Calculated properties

Task: estimate the mBEEF result for a neutral Ta-on-Ni antisite (Ta_Ni) in TaNi3 (P63/mmc) (24-atom simulation cell, Ni-rich chemical potentials) (remark: doubtful: it includes the strain energy of another functional's geometry).
Answer: formation energy 2.86 eV